{"formula": "amorphous In-Ga-Zn oxide (In:Ga:Zn = 1:1:4)", "case": "12 Ga atoms, defect-free, quenched sample 6", "xc": "HSE06 on r2SCAN geometries", "remark": "such values missed their lab check; a learned potential made the glass", "mean absolute C_Q(⁷¹Ga) (all sites) [MHz]": 15.1, "⟨abs(C_Q)⟩ of ⁷¹Ga over the 9 sites with 4 Ga–O bonds each [MHz]": 15.4, "⟨abs(C_Q)⟩ of ⁷¹Ga over the 3 sites with 5 Ga–O bonds each [MHz]": 14.4}